{"compound": "dizirconium carbide", "system": "thin (001)-oriented layer, ca. 9 Å thick", "method": "vdW-DF3-opt1", "workfunction [eV]": 3.7}
{"compound": "BeSiSb2", "space_group": "I-42d", "system": "(110) surface, 8.2 Å film", "method": "DFT (PBEsol)", "remark": "doubtful", "workfunction [eV]": 4.7}
{"compound": "TaMoN(11-20) surface", "space_group": "R3m, No. 160", "system": "5.9 Å thick film", "method": "DFT (PBEsol)", "remark": "doubtful: the cell's symmetry or starting geometry may have kept it from a lower structure", "workfunction [eV]": 4.0}
{"compound": "NbMoCo4(10-10) surface", "space_group": "P-3m1, No. 164", "system": "12.1 Å thick film", "method": "HSEsol", "remark": "doubtful", "workfunction [eV]": 4.3}
{"compound": "ZrTi2Fe3(110) surface", "space_group": "P4/mmm, No. 123", "system": "6.3 Å thick film", "method": "DFT (PBEsol)", "workfunction [eV]": 4.4}
{"compound": "AuCu2NiSn2(100) surface", "space_group": "C2/m, No. 12", "system": "6.5 Å thick film", "method": "r²SCAN+rVV10", "workfunction [eV]": 4.5}
{"compound": "Ti4CuAl3(11-20) surface", "space_group": "R3m, No. 160", "system": "7.1 Å thick film", "method": "HSE06 hybrid DFT", "workfunction [eV]": 3.5}
{"compound": "Ti3AgS6(11-20) surface", "space_group": "R-3, No. 148", "system": "8.8 Å thick film", "method": "HSE06 hybrid DFT", "workfunction [eV]": 5.3}
{"compound": "Rh5CoAl4(110) surface", "space_group": "P4/mmm, No. 123", "system": "4.2 Å thick film", "method": "HSE06 hybrid DFT", "remark": "doubtful", "workfunction [eV]": 4.7}
{"compound": "Sc3Hf2NbN6(010) surface", "space_group": "C2/m, No. 12", "system": "14.1 Å thick film", "method": "BEEF-vdW", "workfunction [eV]": 3.3}
{"compound": "BaAgCuSb2", "system": "thin (100)-oriented layer, slab thickness of about 7 Å, indexed in the ordered cell, Cu atoms nearest the surface replaced with Au", "method": "DFT (PBEsol)", "workfunction [eV]": 4.0}
{"compound": "Y4CS3(100) surface", "space_group": "I4/mmm, No. 139", "system": "10.8 Å thick film", "method": "r²SCAN+D3(BJ)", "workfunction [eV]": 2.2}